DFT results

* C₅H₅CoN₅O₃ in P1̄, No. 2: r2SCAN+rVV10 stiffness matrix element C44 11.8 GPa, stiffness matrix element C55 9.9 GPa, stiffness matrix element C66 12.7 GPa, stiffness matrix element C14 -8.0 GPa, stiffness matrix element C15 -2.8 GPa, stiffness matrix element C16 4.9 GPa
* C₄H₉CuNO₃ in P2₁/c, No. 14: r2SCAN+rVV10 stiffness matrix element C11 26.4 GPa, stiffness matrix element C12 9.1 GPa, stiffness matrix element C13 11.0 GPa, stiffness matrix element C22 30.4 GPa, stiffness matrix element C23 22.1 GPa, stiffness matrix element C33 51.1 GPa
* NaFe3O5 in Pnnm: r2SCAN+U stiffness matrix element C11 249 GPa, stiffness matrix element C12 113 GPa, stiffness matrix element C13 85.7 GPa, stiffness matrix element C22 165 GPa, stiffness matrix element C23 68.2 GPa, stiffness matrix element C33 277 GPa
* Mg₃Ag₈ in C2/m, No. 12: r2SCAN stiffness matrix element C11 129 GPa, stiffness matrix element C12 77.3 GPa, stiffness matrix element C13 56.6 GPa, stiffness matrix element C22 104 GPa, stiffness matrix element C23 78.1 GPa, stiffness matrix element C33 125 GPa
* NbCuAl₂ in P4/mmm, No. 123: r2SCAN stiffness matrix element C11 257 GPa, stiffness matrix element C12 94.8 GPa, stiffness matrix element C13 91.9 GPa, stiffness matrix element C33 257 GPa, stiffness matrix element C44 101 GPa, stiffness matrix element C66 115 GPa
* Hf2Cr4Al3C3 in C2/c: r2SCAN stiffness matrix element C46 1.5 GPa
* NbOI3 in C2: r2SCAN+rVV10 stiffness matrix element C46 0.5 GPa
* Y3CBi in Cmcm: r2SCAN stiffness matrix element C44 54.0 GPa, stiffness matrix element C55 57.0 GPa, stiffness matrix element C66 52.3 GPa
* C₉H₁₈N₄O₆ in P1, No. 1: r2SCAN+rVV10 stiffness matrix element C11 45.0 GPa, stiffness matrix element C12 16.5 GPa, stiffness matrix element C13 21.3 GPa, stiffness matrix element C22 21.8 GPa, stiffness matrix element C23 19.2 GPa, stiffness matrix element C33 44.3 GPa
* Bi₆VO₁₂ in R3̄, No. 148: r2SCAN stiffness matrix element C11 123 GPa, stiffness matrix element C12 73.5 GPa, stiffness matrix element C13 49.8 GPa, stiffness matrix element C33 183 GPa, stiffness matrix element C44 27.6 GPa, stiffness matrix element C14 14.9 GPa
* CrPd6Ag in P4/mmm: r2SCAN stiffness matrix element C11 203 GPa, stiffness matrix element C12 146 GPa, stiffness matrix element C13 143 GPa, stiffness matrix element C33 202 GPa, stiffness matrix element C44 72.1 GPa, stiffness matrix element C66 78.4 GPa
* Sc₅MgIn₂ in Amm2, No. 38: r2SCAN stiffness matrix element C44 39.1 GPa, stiffness matrix element C55 27.7 GPa, stiffness matrix element C66 49.5 GPa